Simulation summary

Q: What does r²SCAN+rVV10 give for Ba2CuZrN3 in P4/nmm?
A: The calculated electronic band gap is 0.36 eV.